Computed values

## tetragonal SnZrRh2 (space group I4/mmm)
r2SCAN results
d_NN(Rh–Sn): 2.83 Å
d_NN(Rh–Zr): 2.83 Å

## cubic AlPdCoMn (space group F-43m)
r2SCAN results
d_NN(Co–Al): 2.58 Å
d_NN(Mn–Co): 2.58 Å
d_NN(Mn–Pd): 2.58 Å

## monoclinic Cr4CuO12 (space group C2)
r²SCAN+U results
d_NN(Cr–O): 1.57 Å
d_NN(Cu–O): 1.98 Å

## monoclinic Bi5In5Mg2 (space group C2/m)
r²SCAN+rVV10 results
d_NN(Mg–Bi): 2.97 Å
d_NN(In–Bi): 3.00 Å

## monoclinic VCaF4 (space group C2/c)
r²SCAN+U results
d_NN(V–F): 2.00 Å
d_NN(Ca–F): 2.24 Å

## orthorhombic Sn4PdCa (space group Cmmm)
r2SCAN results
d_NN(Pd–Sn): 2.77 Å
minimum Sn–Sn interatomic distance: 2.92 Å
d_NN(Ca–Sn): 3.30 Å

## tetragonal Al5CoZr (space group P4/mmm)
r2SCAN results
d_NN(Co–Al): 2.42 Å
minimum Al–Al interatomic distance: 2.58 Å
d_NN(Zr–Al): 2.89 Å

## Ba8Sr6Pt (space group R-3)
r2SCAN results
d_NN(Ba–Pt): 3.12 Å
minimum Sr–Sr interatomic distance: 4.38 Å
d_NN(Ba–Sr): 4.41 Å

## monoclinic Co3GdO6 (space group C2/m)
r²SCAN+U results
d_NN(Co–O): 1.91 Å
d_NN(Gd–O): 2.31 Å

## hexagonal UGdH2I4 (space group P-6m2)
r²SCAN+rVV10 results
d_NN(Gd–H): 2.34 Å
d_NN(U–H): 2.34 Å
d_NN(Gd–I): 3.15 Å
d_NN(U–I): 3.21 Å

## LaAuGa (space group Imm2)
r2SCAN results
d_NN(Au–Ga): 2.69 Å
d_NN(La–Ga): 3.15 Å

## tetragonal AlRhSrSi2 (space group I-4m2)
r2SCAN results
d_NN(Al–Si): 2.50 Å
d_NN(Rh–Si): 2.50 Å
d_NN(Sr–Si): 3.17 Å